First-principles data

DFT-r2SCAN predicts that a (01-15)-oriented surface of Co₃Al₄ (space group R-3m) has a surface energy of 2.07 J/m².